Computed values

MgHg3SeTe3 in #160 ((0001)-plane biaxial strain: -1.6%) was studied in HSE, where its volume equals 32.8 Å³ per atom.